Simulation summary

| formula | space group | system | functional | remark | result |
|---|---|---|---|---|---|
| Mg-W-Pd compound Mg2WPd9 | P4/mmm | neutral vacant magnesium site, 48-atom simulation cell, with respect to the elemental phases | r2SCAN+SOC | doubtful: it includes the strain energy of another functional's geometry | formation energy 3.30 eV |
| Ti-Nb-Sn compound Ti2NbSn | Ama2 | (110) surface plane, 10.7 Å slab | r²SCAN | - | density of states within about 0.2 eV of the Fermi level 1.225 states/eV per atom |
| La-Ru-Pd compound La2RuPd | Fm-3m | neutral vacant ruthenium site, 32-atom simulation cell, with respect to the elemental phases | GGA-PBEsol | - | formation energy -0.17 eV |
| CoSb2F12 | P-1 | two-dimensional (2D) nanosheet, 2-layer slab | rVV10 | - | net magnetic moment 0.20 μB per atom |